According to r2SCAN meta-GGA, CaBi2 in Cmcm has a cohesive energy per atom of 2.83 eV/atom.
According to r2SCAN meta-GGA, L12 ScRh$_3$ has a cohesive energy per atom of 5.73 eV/atom.